DFT results

r2SCAN+rVV10 gives rock-salt TbTe(100) deposited on cubic PbTiO$_3$(100) a shortest nearest-neighbor distance across the interface of 2.26 angstrom and an interfacial dipole of -0.361 eV. r2SCAN+rVV10 gives Fd-3m HfMo2(111) on R-3 MnTiO3(0001) a shortest nearest-neighbor distance across the interface of 2.24 angstrom and an interfacial dipole of 0.268 eV.